DFT results

Al-site Ta in the Σ5 (310)/[001] symmetric tilt GB of NiAl with the CsCl structure, with 1.29 solute atoms per square nanometre
functional: RPBE
remark: not checked against measurements
minimum E_seg with respect to an equivalent bulk NiAl site (negative if bound): -0.40 eV

AlH2Cl/Al3Sc(111) with mixed Al/Sc termination
functional: detailed balance with unit sticking on r2SCAN+rVV10//rev-vdW-DF2
remark: the same calculation in rev-vdW-DF2 missed its lab check on binding energies; some starts fell apart, so it may be short-lived
log10 of the desorption rate constant in s⁻¹ at 200 °C: -2.8
log10 of the desorption rate constant in s⁻¹ at 300 °C: 0.6
log10 of the desorption rate constant in s⁻¹ at 400 °C: 2.9

bare W(110) versus amorphous Si3N4 with 4.3 NH2 and 4.3 NH per nm², initial uptake of SiH3(NSi2H6) after the inhibitor (dimethylamino)trimethylsilane (100 Pa; a full layer wherever it stays), precursor at 10 Pa
functional: transition-state theory on r2SCAN+rVV10 (no better than guessing on published processes)
remark: this method missed its lab check on sticking probabilities; first steps on ideal surfaces, not a film's selectivity; one patch of a glass that a learned potential made; the slab has a lower form; this approach missed its lab check on selectivity; uptake on Si3N4 may be too low; uptake on W(110) may be too high
orders of magnitude by which uptake on W(110) is faster than on Si3N4 at 150 °C: 9.0
orders of magnitude by which uptake on W(110) is faster than on Si3N4 at 250 °C: 8.3
orders of magnitude by which uptake on W(110) is faster than on Si3N4 at 350 °C: 7.8

pristine cobalt (0001) substrate, Cl atom (bonded to 3 Co of the surface) of the adsorbed product of the step MoOCl4 → MoOCl3* + Cl*, adsorbed at an areal density of 1.19/nm²
functional: PBEsol ΔSCF on r2SCAN+rVV10 geometries
remark: its lab check passed, but had no case like this; the product may have lower forms
Fermi-referenced Cl 2p3/2 XPS binding energy calibrated to a single measured peak: 198.67 eV

La on the Hf sublattice paired with a missing O atom at the 180° ferroelectric domain wall on (010) in polar orthorhombic (Pca2₁) Hf0.5Zr0.5O2, unchanged tetragonal pattern, no offset of the polar layers, alternating (001) cation layers, defect complex of charge +1 at (0, 0, 0) and (0.25, -0.25, 0.25) in the nonpolar parent's unit cell, 3-coordinated O site, one complex per 53 Å² of domain wall, wall propagating by O shifts within the same cation tetrahedron
functional: r2SCAN+rVV10
remark: not checked against measurements; the defect changes its form as the wall passes; a layer can be half reversed, so the wall's places are only nominal; the defect's form is only metastable; the wall slides freely from some places; uncorrected for its images' field, which can attract the wall
activation energy for the domain wall to step through the defect (easier direction): 0.039 eV
energy barrier for the domain wall to step through the defect in the harder direction: 1.507 eV

Ni-doped tetragonal (P42/nmc) Hf0.5Zr0.5O2 with Ni on 6.25% of cation sites and compensating vacancies on 3.12% of O sites, fully relaxed, single Hf15Zr15Ni2O62 SQS
functional: r2SCAN+rVV10
remark: not checked against measurements; the tetragonal cell is distorted, and is tetragonal only on average
average high-frequency dielectric constant ε∞: 4.90

HCHO* → HCO* + H* on W(110)
functional: harmonic transition-state theory on optB88-vdW//rev-vdW-DF2
remark: the same calculation in rev-vdW-DF2 missed its lab check on barriers
log10 of the rate constant of the forward reaction in s⁻¹ at 200 °C: 10.2
log10 of the rate constant of the forward reaction in s⁻¹ at 300 °C: 10.7
log10 of the rate constant of the forward reaction in s⁻¹ at 400 °C: 11.1
log10 of the backward rate constant in site⁻¹ s⁻¹ at 300 °C and unit coverages: 5.0
log10 of the reactive sticking probability at 300 °C: 0.0

amorphous SiO2 network, reaction Si-O + HF → Si-F + H-O of one molecule with one Si-O bond, single 1.63 Å bond picked for low TS energy, attacked Si 4-fold coordinated by O, leaving O 2-fold coordinated by Si, bond angle at that O 125°
functional: r2SCAN on r2SCAN+rVV10 geometries
remark: not checked against measurements; a learned potential made the glass
reactant complex energy with respect to the isolated molecule and the empty glass: -0.31 eV

the gas-phase dissociative ionization e⁻ + CFClBrI → CClBrI + F⁺ + 2 e⁻
functional: CCSD(T)//ωB97X-D3(BJ)
Eth (thermochemical, 0 K): 21.69 eV

H/Si(100)-(2×1) (1 ML, one H per dimer atom), Zr atom (in Cl3Zr; bonded to 3 Cl, and to Si of the surface) of the adsorbed product of the step Si-H* + ZrCl4 → Si-ZrCl3* + HCl, adsorbed at an areal density of 0.85/nm²
functional: r2SCAN+rVV10
remark: the product may have lower forms
length of the Zr–Cl bond: 2.33 angstrom
length of the Zr-Si bond to the substrate: 2.68 angstrom
height along the surface normal, measured from the adsorbate-free slab's topmost heavy atom: 2.7 angstrom

aqueous cleavage of the Si-O bond of Si(OPO(OH)2)(OSiH3)2-OSiH3 (a cluster model of SiO2) by water, associative pathway in pure water, 3 extra explicit H2O
functional: PBE0-D3(BJ)/SMD//B3LYP-D4
remark: this method missed its lab check; in ωB97M-V/SMD it lies below a neighboring minimum, so is no barrier from that side
TS3 free energy referenced to the free reactants (H transfer, 25 °C): 31.0 kJ/mol

a-InGaZnO (In:Ga:Zn = 1:3:2), Zn atom (bonded to 5 O; to 4 O without the defect; 3.79 Å from the defect) at an O vacancy (charge +2; the missing O was bonded to 1 In, 1 Ga and 1 Zn; nearest metals Zn at 1.7 Å, Ga at 2.0 Å, In at 2.3 Å, Ga at 2.6 Å and Ga at 2.8 Å)
functional: HSE06 on r2SCAN geometries
remark: such values missed their lab check; a learned potential made the glass
⁶⁷Zn quadrupole coupling constant (C_Q): 21.7 MHz

(2×2)-O/Ru(0001) (0.25 ML, hcp hollow), Ru atom (bonded to 10 C) of intact adsorbed Ru(EtCp)2, adsorbed at an areal density of 0.99/nm²
functional: r2SCAN+rVV10
smallest bonded Ru–C distance: 2.16 angstrom
largest bonded Ru–C distance: 2.22 angstrom
height along the surface normal, measured from the adsorbate-free slab's topmost heavy atom: 3.1 angstrom

pristine (110) facet of Mo, ordered monolayer of the amine C4H11N (R-NH2 → RNH2*, R = butyl)
functional: BEEF-vdW on rev-vdW-DF2 geometries
remark: not checked against measurements; a small difference, which magnifies errors
differential reaction energy per molecule from 3.58 to 4.09 molecules/nm² (negative = favorable): -0.3 eV
differential reaction energy per molecule from 4.09 to 4.77 molecules/nm² (negative = favorable): -1.0 eV

non-crystalline Si3N4 with 4.3 surface NH2 and 4.3 surface NH per square nanometer, reaction [C5H9O2]* + MoO2Cl2 → Cl* + [C5H9O2]MoO2Cl at a full inhibitor layer of pivalic acid (bound by tBuCOOH + NH2* → C5H9O2* + NH3; 3.4 per nm²), 1.16 nm² slab cell, gas phase at 10 Pa
functional: transition-state theory on optB88-vdW//r2SCAN+rVV10
remark: not checked against measurements; a higher saddle may lie on the way; an unconfirmed saddle; its edge-sharing tetrahedra may be unusually reactive; one patch of a glass that a learned potential made; the by-product is still bonded; the slab has a lower form; with estimated vibrations
log10 of the net turnover frequency in s⁻¹ at 250 °C, neglecting competing reactions: -19.4
log10 of the net turnover frequency in s⁻¹ at 400 °C, neglecting competing reactions: -15.1
log10 of the net turnover frequency in s⁻¹ at 550 °C, neglecting competing reactions: -12.4

4H-CSi, Mg_Si–Mg_Si, 4H polytype, charge -1, C1 but nearly Cs symmetry, local vibrational mode: the 3rd highest of 3, mostly of atoms other than the defect's Mg, in a phonon gap
functional: RPBE at r2SCAN's lattice
remark: its lab check passed, but had no case like this; the ground state's spin is unsure
ν_harm: 669 cm⁻¹